Crystal, Space group, System, Theory, Remark, Result
amorphous Si3N4 with 4.3 NH2 and 4.3 NH per nm², -, "reaction N-H* + AlCl3 → N-AlCl2* + HCl, 1.16 nm² cell, gas at 10 Pa", transition-state theory on r²SCAN+rVV10, not checked against measurements; its edge-sharing tetrahedra may be unusually reactive; one patch of a glass that a learned potential made; the adsorbed by-product has given its proton to another atom; the slab has a lower form, Arrhenius activation energy of desorption of the gaseous product (250 °C) 0.82 eV; log10 of the prefactor of desorption of the gaseous product in s⁻¹ (250 °C) 16.5; log10 of the rate constant of desorption of the gaseous product in s⁻¹ (250 °C) 8.6
γ-indium(II) selenide, -, C interstitial defect (C_i), r²SCAN+rVV10 with HSE06 band edges, a lower state may be missing; a charge may not be stable, transition level above valence band (+1/0) 0.09 eV; transition level below conduction band (+1/0) 1.07 eV
HfF4(100) surface, -, "reaction Hf(PMe3)2* + 4 F* → Hf vacancy + HfF4(PMe3)2(g) at a top Hf atom (originally bonded to 6 F), cell area 1.52 nm²", HSE06-D3(BJ)//r²SCAN+rVV10, not checked against measurements; a state may be metastable, desorption energy of the etch product 3.64 eV
gas-phase dissociative electron attachment e⁻ + SiCl3(Me-amd) → SiCl2(Me-amd) + Cl⁻, -, "Me-amd: N,N'-dimethylacetamidinato", PBE0-D3(BJ)//ωB97X-D3(BJ), not checked against measurements, thermochemical threshold energy at 0 K 0.99 eV
clean GaAs(001)-c(4×4)α surface, -, "reaction PH3(g) → PH2* + H* (dissociative adsorption; PH2 goes to the Ga atom and H to the As atom) at the two atoms of one dimer (bare Ga and bare As), dimer in the middle position of its block, in-plane cell area 1.28 nm²", transition-state theory on HSE06-D3(BJ)//r²SCAN+rVV10, r2SCAN+rVV10 missed its lab check on barriers, "log10 of the rate of crossing the barrier in s⁻¹ (from the gas at 1 Torr, per free site, 400 °C) -1.2; log10 of the rate of crossing the barrier in s⁻¹ (from the gas at 1 Torr, per free site, 550 °C) -0.5; log10 of the rate of crossing the barrier in s⁻¹ (from the gas at 1 Torr, per free site, 700 °C) 0.1; log10 of the rate constant of crossing the barrier in s⁻¹ (from the adsorbed state, 400 °C) 2.7; log10 of the rate constant of crossing the barrier in s⁻¹ (from the adsorbed state, 550 °C) 4.5; log10 of the rate constant of crossing the barrier in s⁻¹ (from the adsorbed state, 700 °C) 5.7"
gas-phase SiH2Cl2 oxidative addition at (acac)Rh(COD) forming (acac)RhH(SiHCl2)(COD), -, "acac: acetylacetonate, cod: 1,5-cyclooctadiene", PW6B95-D3(BJ)//ωB97X-D3(BJ), the same calculation in ωB97M-V missed its lab check on activation energies, "activation enthalpy at 298 K (from separated reactants, singlet path) 3.5 kJ/mol"
clean (111) surface of platinum, -, "reaction MoCl5 → MoCl4* + Cl* at a full inhibitor layer of 3-hexyne (bound by hexyne → C6H9* + ½ H2; 3.0 per nm²), less one molecule per cell,, supercell area of 1.67 nm²", rev-vdW-DF2//r²SCAN+rVV10, not checked against measurements; an unconfirmed saddle, "transition-state energy (relative to the separated reactants) -0.84 eV; activation barrier (from the adsorbed state) 0.69 eV; shift of the transition-state energy by the inhibitor (inhibited less uninhibited surface, each at its best site) 1.51 eV"
the gas-phase reaction TiI(OMe)3 → Ti(OMe)3 + I, -, -, a collision-limit estimate on CCSD(T)//PBE0-D3(BJ), not checked against measurements, log10 of an upper bound on the high-pressure rate constant in s⁻¹ (200 °C) -12.4; log10 of an upper bound on the high-pressure rate constant in s⁻¹ (300 °C) -7.0; log10 of an upper bound on the high-pressure rate constant in s⁻¹ (400 °C) -3.2
non-crystalline In–Ga–Zn oxide with [In]:[Ga]:[Zn] = 4:2:3, -, "Zn atom (bonded to 5 O at 1.99 to 2.14 Å), quenched structure 1, no defects", HSE06 on r²SCAN geometries, such values missed their lab check; a learned potential made the glass, quadrupole coupling C_Q of ⁶⁷Zn -10.3 MHz
Si–N bond-breaking reaction between H3PO4 and SiF3-NH2 (silicon nitride in the cluster approximation) under aqueous conditions, -, "3 additional explicit water molecules, 1 M etchant, associative mechanism", LC-ωPBE-D3(BJ)/SMD//B3LYP-D4, "this method missed its lab check; no saddle was found, so a constrained structure stands in for it", "Gibbs energy of the first transition state relative to the separated reactants (Si-O forms, 25 °C) 31.4 kJ/mol"
gas-phase dissociative ionization e⁻ + GeMe2(OH)2 → GeMe(OH)2 + CH3⁺ + 2 e⁻, -, -, B2GP-PLYP-D3(BJ)//ωB97X-D3(BJ), not checked against measurements, thermochemical threshold energy at 0 K 13.16 eV
"slab model of the tetragonal ZrO2 (112) surface (P42/nmc, free-standing, 8 cation layers)", -, "reference cell for hkl: 3.6 × 3.6 × 5.2 Å, adsorbate loading per face: 3 HF per 37 Å²", r²SCAN on r²SCAN+rVV10 geometries, not checked against measurements, energy of the crystal that it was cut from relative to the bulk monoclinic (P21/c) phase 79.8 meV per cation
amorphous In-Ga oxide (In:Ga = 1:2), -, nearest metal to an H on metal at interstitial H (charge -1), r²SCAN, "such values missed their lab check, which had only other elements; a learned potential made the glass; some sites include a lasting rearrangement of the glass; most sites probably have a lower form", size of the quadrupole coupling C_Q of ¹¹⁵In (mean over 4 sites where that is In) 260 MHz; size of the quadrupole coupling C_Q of ¹¹⁵In (lowest of 4 sites where that is In) 205 MHz; size of the quadrupole coupling C_Q of ¹¹⁵In (highest of 4 sites where that is In) 368 MHz; scatter (1σ) of the size of the quadrupole coupling C_Q of ¹¹⁵In (over 4 sites where that is In) 75 MHz
the gas-phase reaction TiF4 + H2 → TiHF3 + HF, -, -, CCSD(T)//PBE0-D3(BJ), not checked against measurements, reaction enthalpy at 298 K 183.1 kJ/mol
gaseous AsCl2(SMe)⁻, -, "doublet, anion of: dichloro(methanethiolato)arsine", ωB97X-D3(BJ), -, Hirshfeld charge on the As atom 0.07 e; least positive Hirshfeld charge on one Cl atom -0.44 e; most positive Hirshfeld charge on one Cl atom -0.43 e; Hirshfeld charge on the methanethiolato ligand -0.20 e; Hirshfeld spin population on the As atom 0.76; lowest Hirshfeld spin population on one Cl atom 0.04
diamond cubic elemental silicon, No. 227, "Rh interstitial defect (Rh_i), minimum-energy configuration at every charge state", DD-r²SCAN, -, transition level above valence band (+1/0) 0.17 eV; pressure coefficient of the transition level's height above the valence band (+1/0) -6 meV/GPa; pressure coefficient of the transition level's depth below the conduction band (+1/0) -11 meV/GPa
H interstitial near the Si(001) interface with Si3N4, -, "2.1 Å into Si from interface 1, 1 Si bonds at q = +1, 1 Si bonds at q = -1", TASK, one site in one model; one charge is only metastable; the same calculation in HSE06 missed its lab check, transition level above valence band of Si (0/-1) 1.20 eV
amorphous Al2O3 with 7.2 OH per nm², -, "reaction [C2H3O2]* + Mo(C6H6)2 → [C2H3O2]Mo(C6H6)* + C6H6 at a full inhibitor layer of acetic acid (bound by AcOH + OH* → C2H3O2* + H2O; 5.4 per nm²), less one molecule per cell,, 1.11 nm² cell", r²SCAN+rVV10, "not checked against measurements; a lower path may exist; a structure isn't fully relaxed; from a constrained structure, not a true saddle; one patch of a glass that a learned potential made; the constraint may raise the top; the reference layer relaxed to a lower form; the slab has a lower form; the true top may be higher", transition-state energy (relative to the separated reactants) 1.70 eV
"bare NiSi(010), in the setting Pnma, whose b is the shortest axis", -, "Ga atom (bonded to 3 C, and to 2 Ni of the surface) of intact adsorbed GaEt3, coverage 0.89 per nm²", r²SCAN on r²SCAN+rVV10 geometries, "the thin slab distorts; the surface is metastable, as it has a lower form; partly dissociated, with a bond stretched by over 18%; at best metastable, as a reacted form is lower", "Bader charge of Ga (ground state) 1.01 e; Bader charge of Ga (with the core hole, counting its charge) 1.07 e; adsorbate's gain of Bader electrons with the core hole (which overstates the charge transfer) 0.79"
amorphous InGaZnO4 (cooled at 3 K/ps), -, "O atom (bonded to 2 Ga and 2 Zn at 1.89 to 2.30 Å), defect-free, quenched sample 5", LAK on r²SCAN geometries, such values missed their lab check; a learned potential made the glass, quadrupole coupling C_Q of ¹⁷O 3.29 MHz
hydroxylated hexagonal La2O3(0001) surface at a coverage of 10.0 OH nm⁻², -, "O atom (in ClMoO2; bonded to Mo, and to La of the surface; accepting an H bond from O) of the adsorbed product of the step O-H* + MoO2Cl2 → O-MoO2Cl* + HCl, surface concentration Γ = 0.83 nm⁻²", PBEsol ΔSCF on r²SCAN+rVV10 geometries, "not checked against measurements; one of several forms of this termination; the surface is metastable, as it has a lower form; the product may have lower forms; a little less sure, as it converged slowly", core-level O 1s binding-energy shift (relative to O bonded to Mo in gaseous MoO2Cl2) -4.13 eV
clean (0001) surface of ruthenium, -, "reaction [C2H5O]* + Hf(OtBu)4 → OtBu* + [C2H5O]Hf(OtBu)3 (Hf(OtBu)4 = tetrakis(tert-butoxo)hafnium) at a full inhibitor layer of ethanol (bound by EtOH → C2H5O* + ½ H2; 5.7 per nm²), less one molecule per cell,, supercell area of 1.57 nm²", optB88-vdW//r²SCAN+rVV10, not checked against measurements, reaction energy (from the separated reactants to the adsorbed products) -0.05 eV
bilayer of PtSSe (S-Pt-Se from the bottom) on H-MoTe2 in AbA BaC stacking, -, "stacking listed bottom to top, anions in uppercase, layers strained to a common in-plane lattice constant", r²SCAN+rVV10, not checked against measurements, valence band maximum relative to the vacuum above (at K) -4.708 eV; share of the valence band maximum on layer 1 from the bottom 99 %; share of the valence band maximum on layer 2 from the bottom 1 %; conduction band minimum relative to the vacuum above (at 0.73 of the way from Γ to K) -4.210 eV; share of the conduction band minimum on layer 1 from the bottom 6 %; share of the conduction band minimum on layer 2 from the bottom 94 %
gaseous BiBr2⁺, -, "singlet, cation of: bismuth dibromide", ωB97X-D3(BJ), -, harmonic wavenumber (mode 1 of 3 in ascending order) 85 cm-1; harmonic wavenumber (mode 2 of 3 in ascending order) 279 cm-1; harmonic wavenumber (mode 3 of 3 in ascending order) 286 cm-1
LaPt intermetallic, No. 63, "J ∥ [001] on (100), single crystal, Fuchs-Sondheimer-type diffuse surfaces with p = 0", r²SCAN + a Boltzmann size-effect model, not checked against measurements; its bulk resistivity comes from a calculation that missed its lab check, square-wire resistivity at 295 K (5 nm wide) 28.4 μΩ cm; square-wire resistivity at 295 K (10 nm wide) 21.0 μΩ cm; square-wire resistivity at 295 K (20 nm wide) 17.4 μΩ cm
cubic indium monophosphide, No. 216, "missing In atom (v_In), charge -2, spin 1/2, about C3v symmetry, nucleus: In with 4 P at 2.51 to 2.59 Å, 4.9 Å from the atom with the most spin, mean of 6 alike", HSE06, -, net spin on the atom (in its Voronoi cell) 0.000 electrons
Ru(tmm)(CO)3 adsorbed on Al-terminated RuAl(100) precovered with 1.9 tmm per nm², -, "1.61 nm² cell, tmm: trimethylenemethane", RPBE//rev-vdW-DF2, the same calculation in rev-vdW-DF2 missed its lab check on clean surfaces, adsorption energy (negative if bound) 0.17 eV; change in adsorption energy from the clean surface (positive if weaker) 0.43 eV
"Zn-doped InAs (F-43m, 2.8×10²⁰ cm⁻³, 1.56% of In sites substituted)", -, "neutral dopants in a periodic supercell, lattice constants fixed at the undoped r2SCAN+rVV10 values, without SOC", r²SCAN, the same calculation in HSE06 missed its lab check, rise of the absorption edge 0.244 eV; optical effective mass of the holes 0.475 m_e; unscreened plasma energy 0.898 eV
boron nitride, No. 216, C interstitial defect (C_i), r²SCAN, the spin is unsure; a lower state may be missing, "unpaired electrons (charge +2) 0.0; unpaired electrons (charge +1) 1; unpaired electrons (charge 0) 0.0; unpaired electrons (charge -1) 1; unpaired electrons (charge -2) 0.0; local moment on the C atom (charge +1, in its PAW sphere) 0.06 μB"
alpha-germanium, -, "substitutional Pb dopant (Pb_Ge), electrically neutral", r²SCAN + T-matrix and Boltzmann transport, this method missed its lab check, threshold defect concentration (lowering the lattice thermal conductivity at 300 K by 10%) 7.4e+18 cm⁻³; threshold defect concentration (lowering the lattice thermal conductivity at 300 K by 50%) 1.8e+20 cm⁻³
Br loss from SiBr3N(CH3)2* to give SiBr2N(CH3)2* and Br* on the Si-terminated (210) facet of TiSi (axis convention b < c < a), -, -, optB88-vdW//rev-vdW-DF2, the same calculation in rev-vdW-DF2 missed its lab check; the saddle is mainly another motion than the bond's breaking, activation barrier from the adsorbed reactant 0.30 eV; energy of the transition state relative to the gas-phase reactant -0.85 eV
HF-treated amorphous HfO2 with 3.3 HF/nm² adsorbed on a surface that started with 6.7 OH/nm², -, "reaction HF(g) → HF(surface, split or whole), cell area 1.20 nm²", rev-vdW-DF2//r²SCAN+rVV10, "not checked against measurements; a rebuilt layer, which a real surface needn't reach; one patch of a glass that a learned potential made", mean reaction energy (from zero up to this coverage) -1.37 eV; mean reaction energy (from 1.7 per nm² up to this coverage) -1.22 eV